Simulation summary

compound, space group, case, method, result
intermetallic Cu3Al, P4/mmm, -, LDA, density of states within about 0.2 eV of the Fermi level 0.291 states/eV per atom; mean Fermi velocity 10.97 10⁵ m/s
GeSi7, R3, -1.5% equibiaxial strain in (0001), LDA, density of states within about 0.2 eV of the Fermi level 0.133 states/eV per atom
Ti4Ge3C, P-43m, -, PBE, density of states within about 0.2 eV of the Fermi level 0.784 states/eV per atom
SnReS3Se, P3m1, -, SCAN, density of states within about 0.2 eV of the Fermi level 0.403 states/eV per atom
hafnium nickel silicide (HfNiSi4), R-3m, -, r2SCAN, density of states within about 0.2 eV of the Fermi level 0.314 states/eV per atom
B2 CaCd, -, -, PBE, "density of states within about 0.2 eV of the Fermi level 0.712 states/eV per atom; mean Fermi velocity 6.528 10⁵ m/s; Drude plasma energy (mean over directions) 6.072 eV; resistivity times mean free path, ρλ (mean over directions) 10.91 10⁻¹⁶ Ω m²"
lead carbide (PbC5), P3m1, -, r2SCAN, density of states within about 0.2 eV of the Fermi level 0.147 states/eV per atom
platinum nickel silicide (Pt3NiSi4), Pm, +2% equibiaxial strain in (001), revPBE, density of states within about 0.2 eV of the Fermi level 0.244 states/eV per atom
LiOsGe2O6, Fm-3m, on the lattice of LiOsPb2O6, r2SCAN, density of states within about 0.2 eV of the Fermi level 0.310 states/eV per atom
MnFe2, Fmmm, -, AM05, density of states within about 0.2 eV of the Fermi level 1.170 states/eV per atom; mean Fermi velocity 3.053 10⁵ m/s; spin polarisation near the Fermi level 43.32 %; largest spin moment on one atom 2.102 μB
intermetallic MnRu3, Pmmm, -, PBE, density of states within about 0.2 eV of the Fermi level 1.108 states/eV per atom; mean Fermi velocity 3.908 10⁵ m/s; spin polarisation near the Fermi level 6.24 %; largest spin moment on one atom 1.908 μB
SbVSe4, P-6m2, +1% equibiaxial strain in (0001), PBE+D3(BJ), "density of states within about 0.2 eV of the Fermi level 0.448 states/eV per atom; spin polarisation near the Fermi level -15.77 %; largest spin moment on one atom 0.996 μB; energy relative to the unstrained cell 1.687 meV/atom; mean in-plane stress, positive in tension 1.194 GPa"